Calculated properties

* Sc$_{3}$NiH$_{4}$ [P4/mmm]: DFT-r2SCAN calculated band gap E$_{g}$ 0.0 eV
* CdIn$_{2}$Cl$_{6}$ [R3]: r2SCAN+rVV10 calculated band gap E$_{g}$ 1.2 eV